First-principles data

Compound; Space group; System; Functional; Remark; Result
Ru2BiPb3; C2/m; -; HSE06 hybrid DFT; -; DOS near EF (about ±0.4 eV) 0.373 states/eV per atom
Mg3Si2; P4/mbm; Ge substituting for Si, 1 in 16; HSE12s; -; DOS near EF (about ±0.4 eV) 0.250 states/eV per atom
AlB2-type ScB2; -; substitutional Pb impurity at the Sc site, 6.25% Pb; r2SCAN-L; -; DOS near EF (about ±0.4 eV) 0.280 states/eV per atom
BiInSb2Te6; Cm; I substituting for Te (site 3 of 6), 1 in 18; rVV10; -; DOS near EF (about ±0.4 eV) 0.319 states/eV per atom
V3SiC; Pnma; -; HSE06 hybrid DFT; -; DOS near EF (about ±0.4 eV) 0.420 states/eV per atom
InMg7; P-6m2; substitutional Sn impurity at the Mg site (site 2 of 3), 4.76% Sn; TPSS; -; DOS near EF (about ±0.4 eV) 0.422 states/eV per atom
Cr3Si-type PtV3; -; substitutional W impurity at the vanadium site, 1 in 24; r2SCAN+SOC; -; DOS near EF (about ±0.4 eV) 1.137 states/eV per atom
Y2Ge; P31m; -; HSE06 hybrid DFT; -; DOS near EF (about ±0.4 eV) 0.867 states/eV per atom
BaMg2AgIn; I4mm; neutral In vacancy, 45-atom cell; DFT (PBEsol); -; DOS near EF (about ±0.4 eV) 0.677 states/eV per atom
In6Ni4La; I-42m; -; v2-sregTM; -; DOS near EF (about ±0.4 eV) 0.460 states/eV per atom
Co5Ge; Cmmm; neutral interstitial O, 36-atom cell; DFT (PBEsol); -; "DOS near EF (about ±0.4 eV) 1.146 states/eV per atom; degree of spin polarisation around EF -36.64 %; net μ_spin per cell 36.17 μB; largest on-site spin moment 1.508 μB"
Pd2Si; P-62m; -; MS-PBEl; -; DOS near EF (about ±0.4 eV) 0.212 states/eV per atom
Mg2La3Al7; R-3m; In substituting for Al (7-fold site), 1 in 28; r2SCAN meta-GGA; -; DOS near EF (about ±0.4 eV) 0.410 states/eV per atom
Cr2Sr3O8; R-3m; neutral interstitial N, 26-atom cell; r2SCAN+rVV10; -; "DOS near EF (about ±0.4 eV) 0.367 states/eV per atom; degree of spin polarisation around EF 99.99 %; net μ_spin per cell 1 μB"
BiY6Mg5; Immm; neutral vacant Mg site (site 2 of 3), 24-atom cell; HSE03; -; DOS near EF (about ±0.4 eV) 0.818 states/eV per atom
SnNiZr4; P4/mcc; substitutional Sb impurity at the Sn site, 1 in 4; mBEEF; -; DOS near EF (about ±0.4 eV) 1.113 states/eV per atom
Zn4Ni4Co4Ti3Zr; I222; -; DFT (PBEsol); -; DOS near EF (about ±0.4 eV) 0.622 states/eV per atom
Pt12HfIn7; P-6m2; close pair; DFT (PBEsol); -; DOS near EF (about ±0.4 eV) 0.261 states/eV per atom
Pt2Ge; P31m; -; DFT (PBEsol); doubtful; DOS near EF (about ±0.4 eV) 0.224 states/eV per atom
MnCr2V; I4/mmm; -; r2SCAN meta-GGA; -; DOS near EF (about ±0.4 eV) 0.640 states/eV per atom
Zn2Pd2Ca; P4/mbm; substitutional In impurity at the Pd site, 1 in 12; r2SCAN meta-GGA; -; DOS near EF (about ±0.4 eV) 0.344 states/eV per atom
Ru6MgAs4; P-6m2; -; HISS; -; DOS near EF (about ±0.4 eV) 0.357 states/eV per atom
Bi3Sn3Cu4Au2; P3m1; -; r2SCAN+SOC; -; DOS near EF (about ±0.4 eV) 0.391 states/eV per atom
Cu2VSe3S; Cm; -; HSE06+D3(BJ); -; DOS near EF (about ±0.4 eV) 0.439 states/eV per atom